{"formula": "indium gallium zinc oxide", "sg": "R3m, rhombohedral", "case": "Zr replacing Zn, ordered approximant, net defect charge +2 e, 1×10²⁶ defects/m³, e-ph scattering omitted", "xc": "HSE06 (partly with r2SCAN force constants) + T-matrix and Boltzmann transport", "remark": "the same calculation in r2SCAN missed its lab check on dopants that give free carriers; the defect's scattering is probably a little low; the real, disordered material conducts heat much less well", "average rate of phonon scattering by defects at 0.5 THz [ns⁻¹]": 0.012, "average rate of phonon scattering by defects at 1.5 THz [ns⁻¹]": 1.5}